DFT results

* YPtPdIn (F-43m), Zn substituting for Pt, 1 in 8: HSE06 hybrid DFT substitution energy 1.50 eV
* ε-InSe, substitutional ruthenium on the selenium site (site 1 of 2), 1 in every 16 substituted: r2SCAN+rVV10 (remark: doubtful: the run may have ended in a false, metastable or unconverged electronic or spin state) substitution energy 4.50 eV
* Pd25Ge9 (P-3), Sn substituting for Ge (8-fold site), 1 in 9: DFT (PBEsol) substitution energy 0.26 eV
* Au5Ag5Sn2 (C2/m), Ga substituting for Sn, 1 in 6: r2SCAN meta-GGA substitution energy -0.08 eV
* L12 TaRh3 (Pm-3m, cubic), substitutional indium on the tantalum site, 1 in every 8 substituted: r2SCAN+SOC (remark: doubtful) substitution energy 1.54 eV
* Cu2HgSnSSe3 (Cm, monoclinic), substitutional bismuth on the selenium site (site 1 of 2), 1 in every 12 substituted: r2SCAN+rVV10 (remark: doubtful: it includes the strain energy of another functional's geometry) substitution energy 1.42 eV
* FeCl3 (P1, triclinic), substitutional manganese on the iron site (site 1 of 2), 1 in every 8 substituted: HSE06+D3(BJ) (remark: doubtful: it includes the strain energy of another functional's geometry) substitution energy -0.11 eV
* HfCoGe (P4/nmm, tetragonal), substitutional gallium on the germanium site, 1 in every 8 substituted: SCAN (remark: doubtful: it includes the strain energy of another functional's geometry) substitution energy 0.54 eV
* Si5C (P2/m, monoclinic), substitutional oxygen on the carbon site, 1 in every 4 substituted: MACE-MPA-0 (machine-learned potential) substitution energy -1.48 eV
* Ta3C2 (R-3m, rhombohedral), substitutional zirconium on the tantalum site (6-fold site), 1 in every 21 substituted: r2SCAN-L (remark: doubtful: it includes the strain energy of another functional's geometry) substitution energy -0.69 eV
* Y3Pt2Ni (P2_1/m, monoclinic), substitutional scandium on the yttrium site (next to 1 Ni and 6 Pt), 1 in every 12 substituted: r2SCAN+SOC (remark: doubtful: it includes the strain energy of another functional's geometry) substitution energy 0.17 eV
* Cd3ZnS2Se2 (Cmm2, orthorhombic), substitutional arsenic on the selenium site, 1 in every 8 substituted: optPBE-vdW (remark: doubtful: it includes the strain energy of another functional's geometry) substitution energy 2.06 eV
* tetragonal PdO (P42/mmc), N substituting for O, 1 in 16: r2SCAN+D3(BJ)-ATM substitution energy 1.94 eV
* gasparite-(La) (LaAsO4), substitutional silicon on the arsenic site, 1 in every 4 substituted: BEEF-vdW (remark: doubtful: it includes the strain energy of another functional's geometry) substitution energy -2.48 eV
* Mg2Ga9Al (P4/mmm), Zn substituting for Ga (site 1 of 4), 1 in 18: DFT (PBEsol) substitution energy 0.08 eV
* Sc3MnAl3Si2 (P31m, trigonal), substitutional germanium on the silicon site, 1 in every 6 substituted: DFT (PBEsol) (remark: not the ground state) substitution energy -0.09 eV
* Rh2O3 (Pbcn), Se substituting for O (site 1 of 2), 1 in 24: r2SCAN meta-GGA substitution energy 3.59 eV
* Cu3Zn (Pm-3m), Ni substituting for Cu, 1 in 24: r2SCAN meta-GGA substitution energy -0.13 eV
* Ba2RuInO6 (Fm-3m, cubic), substitutional cadmium on the indium site, 1 in every 4 substituted: TM (remark: not the ground state; doubtful: it includes the strain energy of another functional's geometry) substitution energy 2.10 eV
* YCrPt6 (P4/mmm, tetragonal), substitutional palladium on the platinum site (next to 8 Pt and 4 Y), 1 in every 24 substituted: DFT (PBEsol) substitution energy 0.09 eV
* beta-Ti3Au, substitutional niobium on the gold site, 1 in every 8 substituted: HSE06 hybrid DFT (remark: doubtful: it includes the strain energy of another functional's geometry) substitution energy 2.49 eV
* Pt7Ag5 (P2/m, monoclinic), substitutional gold on the silver site (next to 5 Ag and 7 Pt), 1 in every 10 substituted: DFT (PBEsol) substitution energy -0.08 eV
* Sc3GaAl2N6 (P3m1, trigonal), substitutional phosphorus on the nitrogen site (site 6 of 6), 1 in every 18 substituted: r2SCAN+rVV10 (remark: doubtful: it includes the strain energy of another functional's geometry) substitution energy 1.69 eV
* Ti3RhZn2 (P4mm, tetragonal), substitutional cadmium on the zinc site (next to 1 Rh, 9 Ti and 4 Zn), 1 in every 8 substituted: r2SCAN meta-GGA substitution energy 0.71 eV